CH3CH2OH adsorbed on Rh(111) precovered with 2.5 Me-amd per nm², 1.57 nm² cell, Me-amd: N,N'-dimethylacetamidinate by optB88-vdW//rev-vdW-DF2 (remark: the same calculation in rev-vdW-DF2 missed its lab check on clean surfaces; the clean surface's cell may differ in width; it binds differently on the clean surface) -> change in adsorption energy from the clean surface (positive if weaker) -0.15 eV